DFT results

CdTe, +2% biaxial strain in the (001) plane by DFT (PBEsol) → computed energy gap 0.5 eV; vs experiment: unstrained CdTe (F-43m): band gap = 1.56 eV (bulk)